DFT results

titanium gallium nitride (Ti6Ga2N) (I4/mmm) was studied in MACE-MPA-0 (machine-learned potential) (remark: doubtful), where its average volume per atom equals 15.0 Å^3/atom. Within PBEsol, MnGa2Al6 (P-62m) is found to have a heat of formation of -0.09 eV per atom.